At the PBEsol+DMFT level, CaTi2O4 [#63] shows a computed E_gap of 0.00 eV.
At the HSE06+D3(BJ) level, YSe5 [#63] shows a computed E_gap of 0.00 eV.